DFT results

With DFT (r2SCAN), we obtain for Ti4N5 in #12 a total magnetic moment per atom of 0.00 μ_B/atom. With DFT (r2SCAN), we obtain for Cu3Co9O16 in #21 (remark: the magnetic order is undecided) a total magnetic moment per atom of 0.00 μ_B/atom.